Simulation summary

With RPBE, we obtain for N at the asymmetric 104° grain boundary (2 -3 5)/(-1 0 -1) in MnP-type NiSi (lowest arrangement found, 3.16 solute atoms per nm²) (remark: not checked against measurements; the solute changed the boundary's structure; a lower structure may exist; may depend on the cell's size) a segregation energy from its most stable site in bulk NiSi (negative if bound) (mean per solute atom) of -2.23 eV.